- non-crystalline Si3N4 with surface concentrations [NH2] = 4.3 nm⁻² and [NH] = 4.3 nm⁻², etch step (*N)2(*NH)SiF + HF(g) + NH3(g) → (*N)2SiF2 + *NH2 + NH3(g) (HF breaking the Si-N back bond (to *NH), with NH3 as the proton's relay), Si site with initial bond lengths Si-F 1.61 Å and Si-N 1.70, 1.78, 1.82 Å, breaking the 1.70 Å bond, 1.16 nm² cell: HSE06-D3(BJ)//r2SCAN+rVV10 (remark: not checked against measurements; a proton is already shared or passed in the adsorbed state; one patch of a glass that a learned potential made; one site of one small amorphous model; the surface is metastable, as it has a lower form) total adsorption energy of the two co-adsorbed reactants (negative for exothermic adsorption) -1.54 eV
- OH-terminated SiO2(101) (α-cristobalite, single silanols, 4.9 OH nm⁻²), etch step (*CH2)SiF2(CH3) + HF(g) + NH3(g) → *CH3 + NH3(g) + SiF3(CH3)(g) (HF breaking the last Si-C back bond, with NH3 as the proton's relay), cell area 1.63 nm²: HSE06-D3(BJ)//r2SCAN+rVV10 with a CCSD(T) cluster correction (remark: not checked against measurements; a proton is already shared or passed in the adsorbed state) total adsorption energy of the two co-adsorbed reactants (negative for exothermic adsorption) -1.49 eV